Compound, Space group, Theory, Net magnetic moment [μB per atom]
ReS3SeV, "P3m1, #156", PBE+D3(BJ), 0.1